First-principles data

At the PBEsol level, AlNb$_{2}$W (space group P4/mmm) (remark: without LO-TO splitting) shows a top optical phonon of 308 cm-1.
According to rVV10, RhClBr$_{2}$ (space group C2/m) has a volume of 25 Å³/atom.